Calculations on the (100) surface of IrB (P4/nmm) (12.8 Å film) with r2SCAN+SOC yield a surface energy of 2.43 J/m^2.
With DFT-HSE06, we obtain for a Cd₃S₃SeZn(0 1 0) slab (No. 8) (10.2 Å slab) a surface energy of 0.31 J/m^2.
With DFT-PBEsol, we obtain for CaMgSb (No. 139) (remark: without LO-TO splitting) a highest Γ-point phonon frequency of 245 cm-1.
With r2SCAN+rVV10, we obtain for a sheet of W2SeTe3 (P2/m) (1 layer) an average distance from each atom to its closest neighbor of 2.627 Å, a thickness excluding van der Waals radii of 3.679 Å, a cell parameter a of 3.476 Å and a unit-cell edge length b of 6.015 Å.